Calculations on the (100) surface of SnHgS2 in P-1 (3.7 Å film) with r2SCAN yield a surface energy of 0.2 J/m². Calculations on the Vac(Cl)⁰ defect in Li2TeCl6 in #162 (27 atoms per supercell, pure elements as reference) with TPSS (remark: doubtful: it includes the strain energy of another functional's geometry) yield a formation energy of 1.7 eV. Calculations on Pt2NbSeS2Te3 in #8 with PET-OMAD-S (machine-learned potential) (remark: doubtful: it includes the strain energy of another functional's geometry) yield a formation energy of -0.4 eV per atom. Calculations on Ca2Mn2P2N in C2/m with PBEsol yield a shortest distance between two atoms of 1.751 Å.